Simulation summary

formula; case; method; remark; result
interstitial O in the SiO2/Si(111) interface region; 9.0 Å into the Si from interface 2, bonded to 2 Si at charge 0, Fermi level at the VBM of Si, against O2 molecules; r2SCAN; "one site in one model; not checked against measurements"; formation energy (charge 0) -2.79 eV
H adatom on Si-terminated Mo3Si(110) at an H precoverage of 17.7 nm⁻²; 1.35 nm² cell; optB88-vdW//rev-vdW-DF2; "the same calculation in rev-vdW-DF2 missed its lab check on clean surfaces; the layer rearranges into a higher form than its reference, and a lower one may exist; an adsorbed state may be short-lived; the search may have missed a lower arrangement of the layer"; "formation energy (against H2(g)) 0.07 eV; change in adsorption energy from the clean surface (positive if weaker) 0.09 eV"
H atom on hexafluoroacetylacetonate-precovered Rh(211), 1.7 hfac per nm²; 1.78 nm² cell, hfac: hexafluoroacetylacetonate; optB88-vdW//rev-vdW-DF2; "the same calculation in rev-vdW-DF2 missed its lab check on clean surfaces; the layer has a lower arrangement that the search missed; the search may have missed a lower arrangement of the layer"; formation energy (against H2(g)) -0.50 eV
interstitial F near the interface of amorphous HfO2 on amorphous In3GaZn2O8; 0.6 Å into the amorphous HfO2 from interface 2, bonded to 1 Hf at charge +1, bonded to 2 Hf at charge -1, Fermi level at the VBM of amorphous In3GaZn2O8, against F2 molecules; HISS; "one site in one model; includes a wider rearrangement of the stack; not converged with the cell's size; not checked against measurements"; "formation energy (charge 0) -0.86 eV; formation energy (charge -1) 0.56 eV"
interstitial N2 molecule in 3:1:2 amorphous In-Ga-Zn oxide (ratio In:Ga:Zn); at a site beside a void where it rests at charge 0 as an N2 molecule, with N bonded to no metal, and N bonded to no metal, Fermi level at the conduction band minimum, against N2 gas; r2SCAN; "a learned potential made the glass; not checked against measurements; without dispersion; one site in one model"; formation energy (charge 0) -0.13 eV
Ga vacancy near the pseudomorphic Al0.5Ga0.5N/GaN(0001) interface; 3.5 Å into the Al0.5Ga0.5N from interface 2, the N face, (000-1), of GaN against Al0.5Ga0.5N, at a site bonded to 4 N, Fermi level at the VBM of GaN, against α-Ga; HISS; "one site in one model; a hybrid's energy for a metal is a doubtful reference; not checked against measurements"; "formation energy (charge 0) 8.08 eV; formation energy (charge -1) 9.58 eV; formation energy (charge -2) 11.65 eV; formation energy (charge -3) 14.14 eV"
interstitial H in the HfO2/Si(001) interface region; 0.8 Å into the amorphous HfO2 from interface 2, the lower (001) face of Si against HfO2, bonded to 1 O at charge +1, bonded to 2 Hf at charge -1, Fermi level at the VBM of Si, against H2 molecules; HISS; "one site in one model; its depth differs with its charge; not checked against measurements"; formation energy (charge -1) 1.19 eV
interstitial O near the a-Al2O3/a-InGaZn4O7 interface; 0.1 Å into the amorphous Al2O3 from interface 1, bonded to 2 O at charge +2, bonded to 2 Al + 3 Zn at charge -2, Fermi level at the VBM of amorphous InGaZn4O7, against O2 molecules; HISS; "one site in one model; not converged with the cell's size; not checked against measurements"; formation energy (charge 0) 1.11 eV